DFT results

DFT (r2SCAN) run on PbSnLa4O10 (space group P2/m) finished: heat of formation = -2.86 eV/atom
hybrid DFT (HSE06) run on CoFe3Mn2Sc2C2 (space group Fmmm) (remark: doubtful: it includes the strain energy of another functional's geometry) finished: heat of formation = 0.18 eV/atom
hybrid DFT (HSE06) run on AgScSrSeTe2 (space group Cmcm) finished: heat of formation = -1.38 eV/atom
DFT (r2SCAN) run on LiRb2As (space group Cmcm) (remark: doubtful: it includes the strain energy of another functional's geometry) finished: heat of formation = -0.57 eV/atom